| Formula | Space group | Case | Theory | EA (G0W0, most stable surface) [eV] |
|---|---|---|---|---|
| ZnBeO2 | Pna21 | (100) surface | band alignment in G0W0 (on r2SCAN's bands) | 2.63 |